Simulation summary

At the r2SCAN+rVV10 level, KBiHgBr6 (P312, No. 149) shows an energy above hull of 36 meV/atom, a cohesive energy of 2.43 eV/atom, a density of 4.85 g/cm³ and a formation energy with spin-orbit coupling of -0.923 eV/atom.
At the r2SCAN+rVV10 level, Rb2Ag2NpSe4 (C2/m, No. 12) shows a hole mass (along b) of 0.44 m_e and a hole mass (along a) of 3.2 m_e.
At the r2SCAN+rVV10 level, Ba8IrPt3 (R-3m, No. 166) shows an absorption of a small sphere in water (400 to 700 nm) of 24 μm²/μm³ and an absorption of a small sphere in water (700 to 1350 nm) of 13 μm²/μm³.
According to r2SCAN meta-GGA, Mg5PdCu4 (P4/mmm, No. 123) has a field gradient Vzz (Pd) of 1.61 ×10²¹ V/m², a field gradient's asymmetry (Pd) of 0.00, a quadrupole coupling size (Pd) of 25.7 MHz and a highest NQR line (Pd) of 7.72 MHz.